Calculated properties

## SiH₂I₂* → SiHI₂* + H* on the Si-terminated NiSi₂(111) surface with 1.7 PF₃/nm² preadsorbed, periodic surface cell of 1.15 square nanometres
optB88-vdW//rev-vdW-DF2 results
remark: the same calculation in rev-vdW-DF2 missed its lab check on clean surfaces' barriers; an adsorbed state may be short-lived
activation barrier from the adsorbed reactant: 0.67 eV
reverse activation barrier from the separately adsorbed products: 1.68 eV

## H_i in a-In-Ga-Zn-O (In:Ga:Zn = 3:2:1), mean across sites
DD-PBE0 + transition-state theory with r2SCAN prefactors results
remark: a learned potential made the glass; not checked against measurements; in r2SCAN it would probably ionise first at some sites
log10 of the lowest-barrier hop's rate per second (charge -1, H moves among the metals, at 100 °C): 2.6

## N1 Ti1 (Fm3̄m), Hf incorporated on the Ti sublattice (Hf_Ti)
PBEsol on r2SCAN geometries results
remark: not checked against measurements
solution energy (against bulk Hf and bulk Ti): 0.42 eV

## α-quartz SiO2 (P3221), Ga on Si's site next to Mg on Si's site, charge -1, atom: O with 1 O at 1.52 Å, 1 Ga at 1.97 Å and 1 Mg at 1.98 Å, 2.0 Å from the defect
PBEsol ΔSCF on r2SCAN geometries results
remark: such values missed their lab check; less sure, as charge may have moved towards the hole
core-level O 1s binding-energy shift (relative to the perfect crystal): -0.15 eV

## Be-for-Zr substitution in amorphous ZrB₂, mean value over the sites sampled
r2SCAN results
remark: not checked against measurements; a learned potential made the glass; some hops differ from the host atom's; sites were chosen for an easy hop of the host's atom
binding energy to a neighbouring Zr vacancy (positive if they attract): 0.19 eV
activation energy of the vacancy hop relative to Zr's own (barrier difference less binding): -1.24 eV

## (101̄0)-oriented β-Si₃N₄ with 4.5 NH₂ and 4.5 NH surface species per nm², band of the scissor of NH2 bonded to Hf and Si (mixed with the scissor of NH2 bonded to Si; one mode per cell) at the reacting site after the step N-H* + Hf(NMe2)4 → N-Hf(NMe2)3* + HNMe2, slab model with a cell area of 1.3 nm²
PBEsol results
remark: not checked against measurements; the product may have lower forms
infrared intensity (per cell, field normal to the surface): 0.9 km/mol

## amorphous InGaZnO4 (cooled at 270 K/ps), In atom (with a share of the trapped electrons; neighbours O at 2.15, 2.22 and 2.33 Å; nearest metal Zn at 3.01 Å; 2.03 Å from the defect) at an O vacancy with one H 4.0 Å away (charge -1; as H on metal; the missing O was bonded to 2 In and 1 Ga; the metals nearest to the vacant site are Zn at 1.7 Å, In at 2.0 Å, In at 2.5 Å, Zn at 3.0 Å and Ga at 3.5 Å)
r2SCAN results
remark: a learned potential made the glass; it may ionize in a larger cell; metals trap two of the electrons, and in HSE06 such forms are almost never as stable as charge +1
gain of s electrons in the atom's sphere (relative to the same atom without the defect): 0.20

## SrTiO₃ glass, reaction Sr-O + NH3 → Sr-NH2 + H-O of one molecule with one Sr-O bond, one representative site: d(Sr–O) = 2.5 Å, attacked Sr neighbors 8 O, leaving O neighbors 1 Ti + 3 Sr, ∠Sr–O–X = 94°, 106°, 114° from this bond
r2SCAN+rVV10 results
remark: not checked against measurements; a learned potential made the glass; other bonds change too; the search is unsure in glasses with a metal
energy of the molecule beside the bond before it reacts (relative to the free gas and the empty glass): 0.71 eV